We ran LAK on r²SCAN geometries on a Zn atom (bonded to 4 O; to 5 O without the defect; 2.17 Å from the defect) at an O vacancy (charge 0; the missing O was bonded to 1 In and 3 Zn; nearest metals In at 2.1 Å, Zn at 2.2 Å, Zn at 2.5 Å, Zn at 2.7 Å and Zn at 3.1 Å) in amorphous In-Zn-O with In:Zn = 1:5 (remark: such values missed their lab check; a learned potential made the glass; it may ionize in a larger cell) and found that its ⁶⁷Zn C_Q is -17.9 MHz. We ran HSE06 on r²SCAN geometries on a Zn atom (bonded to 3 O and 1 H; to 3 O without the defect; 1.74 Å from the defect) at interstitial H (charge -1; as H on metal; nearest metals Ga at 1.6 Å, Zn at 1.7 Å, Zn at 2.8 Å, Ga at 3.1 Å and Zn at 3.4 Å) in amorphous Ga-Zn oxide (Ga:Zn = 1:2) (remark: such values missed their lab check; a learned potential made the glass; usually not the lowest form at this charge; includes a lasting rearrangement of the glass) and found that its ⁶⁷Zn C_Q is -25.8 MHz.